Calculated properties

one-shot HSE06 on r2SCAN+rVV10 orbitals and geometries predicts that a polar o-phase (Pca21) Hf0.5Zr0.5O2 (101) film with 8 layers of metal ions and vacuum on both sides (polar c axis, alternate Hf and Zr layers, under +1.5% biaxial strain, OH⁻/H⁺ capping, 1 of each per 38 Å² cell, OH⁻ on the positive face and H⁺ on the negative face) (remark: not checked against measurements; the bare film is only metastable) has an energy change from the bare film (per pair of charges put on the faces, taking up H2O, negative if favorable) of -2.509 eV.
HSE06 on r2SCAN+rVV10 geometries gives a free-standing (111) film of 3 cation layers cut from polar orthorhombic (Pca21) HfO2 (polar axis c, 1×2 cell, with 1 × (O²⁻ added on the positive face and O²⁻ taken off on the negative face) per 90 Å² cell) (remark: not checked against measurements) an energy change from the bare film (per pair of charges put on the faces, negative if favorable) of -0.237 eV and a change in ionisation energy from the bare film (from the bulk band edge, mean of both faces) of -0.06 eV.